We ran r2SCAN on V₃Nb₂P₂ (space group C2/m, no. 12) and found that its elastic tensor component C11 is 309 GPa, its elastic tensor component C12 is 156 GPa, its elastic tensor component C13 is 175 GPa, its elastic tensor component C22 is 315 GPa, its elastic tensor component C23 is 181 GPa and its elastic tensor component C33 is 285 GPa.
When C₁₈H₂₀N₄O₄ (space group P1, no. 1) is calculated with r²SCAN+rVV10, the VB1–VB2 splitting is 0.85 eV.